DFT results

r²SCAN+rVV10 gives the reaction MoCl5 → MoCl4* + Cl* at a full inhibitor layer of 1-hexyne (bound by BuCCH → C6H9* + ½ H2; 5.6 per nm²) on clean TiN(100) (1.78 nm² cell) (remark: the inhibitors move aside, over an unknown barrier) a Bader charge of the reacting Ti atom at the transition state of 1.96 e, a Bader charge of the reacting Mo atom at the transition state of 1.62 e and a Bader charge of the reacting Cl atom at the transition state of -0.60 e.